Computed values

Compound; Space group; System; Functional; Result
AgAuIn2; P3m1, trigonal; at p = 4 GPa; WC; mean density of states in a window of roughly ±0.2 eV centred on EF 0.337 states/eV per atom
CdHgSTe; P3m1, trigonal; -; PET-MAD-S 1.6 (machine-learned potential); formation enthalpy -0.44 eV per atom